When Ga2Al2N3As (space group Pm, No. 6) (-2% strain applied along the [100] axis) is calculated with PET-OMAD-S (machine-learned potential), the volume is 13.2 Å3/atom.
When InGaAl2O6 (space group R3) (+1% uniaxial strain along [0001]) is calculated with RPBE, the theoretical minimum direct band gap is 2.978 eV.
When CoAgSi2 (space group Pmc2_1, No. 26) ((100) in-plane biaxial strain of -1%) is calculated with LDA, the density of states N(E) averaged over approximately E_F ± 0.2 eV is 0.361 states/eV per atom.
When PbGeSSe (space group Pm) is calculated with LAK, the effective mass of electrons is 0.45 m₀.